Calculated properties

r2SCAN+rVV10 gives the band of the bend of SiH bonded to three Si (mixed with the bend of SiH bonded to Ge and two Si; 2 modes per cell) at the reacting site after the step SiH2Cl2(g) → SiHCl2* + H* (at two bonded surface atoms (bare Ge and bare Ge)) on otherwise H-covered Si(110) (1.3 nm² cell) (remark: the product may have lower forms) an intensity-weighted band center in the harmonic approximation of 637 cm⁻¹ and a vibrational wavenumber in the harmonic approximation with hydrogen exchanged for deuterium of 477 cm⁻¹.
rev-vdW-DF2 with HSE06 band edges predicts that Si incorporated on the In sublattice in cubic indium oxide (site 8a, first shell 6 × O at 2.18 Å on average, μi = μi(elemental)) (remark: not checked against measurements) has a defect formation enthalpy with the Fermi energy at midgap of -3.43 eV and a lowest-formation-energy charge state at midgap of 1 e.
r2SCAN ΔSCF on r2SCAN+rVV10 geometries predicts that a Cl atom (in ClMoO2; bonded to Mo) of the adsorbed product of the step MoO2Cl2 → MoO2Cl* + Cl* on bare GaAs(110) (coverage 0.74 per nm²) (remark: not checked against measurements; the product may have lower forms; less sure, as electrons probably drifted into a level that the hole pulls down) has a chemical shift ΔEb of the chlorine 2p3/2 binding energy relative to chlorine bonded to molybdenum in MoO2Cl2 vapour of -2.27 eV and a final-state contribution to the Cl 2p3/2 core-level shift relative to Cl bonded to Mo in gas-phase MoO2Cl2 of -2.33 eV.
r2SCAN+rVV10 predicts that SiCl4 adsorbed on bare NiSi(010), in the setting Pnma, whose b is the shortest axis (coverage 0.89 per nm², reacted: split into SiCl3 (on Ni and Si) and Cl (on Si), 1 Si-Cl bond opened) (remark: not checked against measurements; the thin slab distorts; the surface is metastable, as it has a lower form; other products may be lower) has a ΔE_ads, reactive, from the gas phase (exothermic < 0) of -2.17 eV.
scalar-relativistic MP2 predicts that the Ca–As pair (neutral atoms, isolated) (lowest electronic state found, relative to the separated-atom limit) (remark: not checked against measurements) has an interaction energy at a separation of 0.5 Å of 1212.8 eV, an interaction energy at a separation of 0.6 Å of 668.1 eV, an interaction energy at a separation of 0.7 Å of 404.6 eV, an interaction energy at a separation of 0.8 Å of 261.6 eV, an interaction energy at a separation of 0.9 Å of 172.8 eV and an interaction energy at a separation of 1 Å of 114.4 eV.
HSE06 on r2SCAN geometries gives ZnO (P63mc) with H on 2.08% of the O sites (8.8×10²⁰ cm⁻³) (periodic array of neutral dopants, at the undoped r2SCAN lattice, site symmetry 3m, no spin-orbit coupling) (remark: not checked against measurements; another form is close in energy, and other methods may prefer it) a doped-to-undoped band velocity ratio at the Fermi surface, corrected for supercell band folding of 0.92, an unfolded spectral weight at the Fermi level of 91 %, a relative H weight in the band's Fermi-surface states of 0.6 % and a host band weight on the substitution site before doping (at the Fermi surface) of 1.1 %.
LAK on r2SCAN geometries gives I-substituted ZnO (P63mc, O-site dopant fraction 2.78%, dopant concentration 1.2×10²¹ cm⁻³) (regularly spaced neutral dopants, constrained to the pristine r2SCAN cell, no SO coupling) (remark: not checked against measurements) an Ω_cell × rms electron–dopant matrix element Mkk′ for k and k′ 0.60 Å⁻¹ apart at 1.05 eV from the band edge of 81 eV Å³.
PBEsol ΔSCF on r2SCAN geometries gives F incorporated on the O sublattice in monoclinic hafnium oxide (space group P21/c, no. 14) (charge +1, on the O site with 3 Hf at 2.04 to 2.14 Å, atom: O with 4 Hf at 2.10 to 2.29 Å, 4.2 Å from the defect) (remark: such values missed their lab check) an O 1s binding energy shift with respect to the corresponding site in the pristine bulk of 0.44 eV and an O 1s core-level binding energy shift relative to the average over O sites in the perfect crystal of 0.68 eV.
r2SCAN+rVV10 gives one In atom on free-standing graphene with a 21.8° tilt boundary of pentagons and heptagons (where it lands, in a periodic sheet of 96 atoms) a work function on the side with the atom of 3.82 eV.
r2SCAN + T-matrix and Boltzmann transport predicts that a substitutional Y dopant in cubic carbon (space group Fd-3m, no. 227) (-1 charge state, 1 × 10²⁰ defects per cm³, excluding phonon scattering by free carriers) (remark: this method missed its lab check on dopants that give free carriers) has a reduction in lattice thermal conductivity at 300 K of 84 % and an additional thermal resistivity at 300 K of 2.2 m K/kW.
PBE0-D3(BJ)//ωB97X-D3(BJ) predicts that Br⁻ production by DEA to gas-phase HfBr3 with HfBr2 as the neutral fragment (remark: not checked against measurements) has a thermodynamic threshold energy at 0 K of 1.30 eV.
RPBE//rev-vdW-DF2 gives ZnF2(ads) → ZnF(ads) + F(ads) on the Ru(0001) surface (remark: no saddle was found on the path; the top lies below the separated reactants or products) an energy barrier of the proposed pathway from the adsorbed reactant of -0.03 eV and an E_max of the proposed path vs. gas-phase reactant of -0.97 eV.
RPBE//rev-vdW-DF2 predicts that the elementary reaction TaNI2* + H* → TaNI* + HI* on ε-TaN(10-11) with N termination (remark: this method puts whole depositions too far uphill) has a reaction energy for separately adsorbed reactants and products of 2.30 eV.
transition-state theory on PBE0-D3(BJ) on r2SCAN+rVV10 geometries gives one triplet O2 molecule in fluorosilicate glass (SiOF) with 7% F (modelled as Si36F8O68) (remark: not checked against measurements; the glass is a bond-switching model; the search can miss sites where the gas takes an electron or reacts; uncertain by an order of magnitude or more; a real film may be far more permeable; in some cells the top is approximate, as no saddle converged) a dilute-gas permeability at 25 °C (log10 of the value in mol/(m s Pa), median of 5 cells) of -24.0, a dilute-gas permeability at 200 °C (log10 of the value in mol/(m s Pa), median of 5 cells) of -20.7, a dilute-gas permeability at 400 °C (log10 of the value in mol/(m s Pa), median of 5 cells) of -18.9 and a dilute-gas permeability at 900 °C (log10 of the value in mol/(m s Pa), median of 5 cells) of -17.0.
HISS predicts that an H at an O vacancy site in amorphous Ga Zn oxide with Ga and Zn in the atomic ratio 2:1 (remark: a learned potential made the glass; not checked against measurements) has a reaction energy per H for filling the vacancy with H from H2(g), standard deviation over sites (q = 0 empty, q = +1 filled, EF at CBM) of 0.41 eV and a reaction energy per H for filling the vacancy with H from H2(g), standard deviation over sites (q = +2 empty, q = +1 filled, EF at CBM) of 0.52 eV.
r2SCAN-D4//ωB97X-D3(BJ) gives gaseous TiCl4(PH3) (name: tetrachloro(phosphine)titanium) (remark: not checked against measurements) a VIE of 9.66 eV, a vertical electron affinity (VEA) of 1.88 eV, an EA_adiab of 2.39 eV and an anion VDE of 2.66 eV.
r2SCAN+rVV10 predicts that the reaction CoCp2 → C10H9Co* + H* (by C-H scission; CoCp2 = bis(cyclopentadienyl)cobalt) at a full inhibitor layer of acetic acid (bound by AcOH → C2H3O2* + ½ H2; 6.7 per nm²), less one molecule per cell, on bare Cu(111) surface (1.48 nm² supercell) (remark: the inhibitors move aside, over an unknown barrier) has a reacting C-H distance at the transition state of 1.76 Å, a reacting H-Cu distance at the transition state of 1.53 Å and a reacting C-Cu distance at the transition state of 2.68 Å.
r²SCAN predicts that interstitial Al in amorphous GeO2 (charge state +3, averaged over the lowest-energy site in each cell) (remark: this method missed its lab check; a learned potential made the glass) has a distance from Al to its nearest neighbor of 1.82 Å.
HSE06 ΔSCF on r2SCAN+rVV10 geometries predicts that a surface Zn atom (bonded to 4 O; 1.8 Å below the surface's top heavy atom; one of 2 alike) of am-InGaZnO4 with a surface OH concentration of 6.9 per nm² (remark: its lab check passed, but had no case like this; one small patch, and a learned potential made the glass; the surface is metastable, as it has a lower form) has a Zn 2p3/2 core-level shift with respect to the substrate line of 0.41 eV.
r²SCAN gives an O atom (bonded to 2 In, 1 Ga and 1 Zn; 3.00 Å from the defect) at interstitial H (charge -1; as a hydroxyl; nearest metals In at 2.6 Å, Zn at 2.7 Å, In at 2.7 Å, In at 2.7 Å and In at 2.8 Å) in amorphous In-Ga-Zn oxide (In:Ga:Zn = 2:1:2) (remark: such values missed their lab check; a learned potential made the glass; it may ionize in a larger cell; metals trap two of the electrons, and in HSE06 such forms are almost never as stable as charge +1; includes a lasting rearrangement of the glass) a ¹⁷O QCC (C_Q) of -1.50 MHz and an electric field gradient asymmetry parameter of 0.45.
harmonic transition-state theory on r2SCAN+rVV10//rev-vdW-DF2 predicts that decomposition of adsorbed Mo(CO)2(NO) to adsorbed Mo(CO)2 and adsorbed NO on the Mo(110) surface (remark: the same calculation in rev-vdW-DF2 missed its lab check on barriers; the barrier may be far too high, as the path may not begin at the reactant's lowest pose; no saddle, as the path falls straight to the products) has a decadic logarithm of the forward rate coefficient in s⁻¹ at 200 °C of 7.2, a decadic logarithm of the forward rate coefficient in s⁻¹ at 300 °C of 8.1, a decadic logarithm of the forward rate coefficient in s⁻¹ at 400 °C of 8.7 and a log10 of the reverse rate constant in s⁻¹ at 300 °C, per site at unit coverages of 8.4.
optB88-vdW//r2SCAN+rVV10 predicts that the reaction O-H* + Hf(NMe2)4 → O-Hf(NMe2)3* + HNMe2 (Hf(NMe2)4 = tetrakis(dimethylamido)hafnium) at a full inhibitor layer of aniline (bound by aniline + OH* → C6H6N* + H2O; 3.8 per nm²), less one molecule per cell, on disordered RuO2 layer on Ru(0001), with 3.8 OH per nm² (a model of ruthenium's native oxide) (1.57 nm² supercell) (remark: not checked against measurements; its electronic state is in doubt; one patch of a glass that a learned potential made) has a reaction energy from the separated reactants to the adsorbed products of -1.62 eV and an overall reaction energy, separated reactants to separated products of -1.24 eV.
LAK on r2SCAN geometries predicts that an In atom (bonded to 6 O; 2.56 Å from the defect) at interstitial H (charge +1; as a hydroxyl; nearest metals In at 2.3 Å, Zn at 2.5 Å, In at 2.6 Å, Zn at 3.0 Å and In at 3.1 Å) in amorphous oxide with a metal composition of In:Ga:Zn = 2:1:3 (remark: such values missed their lab check, which had only other elements; a learned potential made the glass) has a ¹¹⁵In NMR quadrupolar coupling parameter C_Q of -78 MHz.
r2SCAN+rVV10 gives GaMe3 adsorbed on bare β-Ga2O3(010) (non-dissociative adsorption, θ = 0.73 nm⁻²) (remark: the surface is metastable, as it has a lower form; at best metastable, as a reacted form is lower in r2SCAN+rVV10) a q_ads (Bader, net) of 0.06 e and a vacuum-level change caused by the adsorbate of -0.16 eV.